Calculated properties

HSE gives Zr₃GeO₈ in #121 a calculated band gap of 5.7 eV. HSE gives CaZnAs in #12 a calculated band gap of 0.8 eV.